DFT results

hexagonal Cu2CdSn (P-6m2), (11-20) in-plane biaxial strain of -1.2% by PBE → volume 19 A^3/atom
HfTi3AlN3 (P-3m1), +1.2% uniaxial strain along [0001] by LDA → volume 11 A^3/atom